Simulation summary

Within DD-PBE0 on HSE06 geometries, N on O's site next to N on O's site in theta-Al2O3 (space group C2/m) (charge -1, spin 1/2, on the O site with 3 Al at a mean 1.79 Å and the O site with 3 Al at a mean 1.79 Å, about C2h symmetry, nucleus: O with 3 Al at 1.78 to 1.87 Å, 2.92 Å from the atom with the most spin, mean of 4 alike) (remark: this charge is never the stable one) is found to have a ¹⁷O Fermi contact term of -2.05 MHz, an anisotropic ¹⁷O hyperfine coupling constant b (A∥ = a + 2b) of -1.10 MHz, a CQ(¹⁷O) of 3.00 MHz and a ∫(ρ↑ − ρ↓) dV over the atom's Voronoi cell of 0.005 electrons.